Calculated properties

crystal, space group, theory, remark, highest phonon wavenumber at q = 0 (without LO–TO splitting) [cm^-1]
Ag3Cu, No. 221, DFT-HSE06, without LO-TO splitting, 171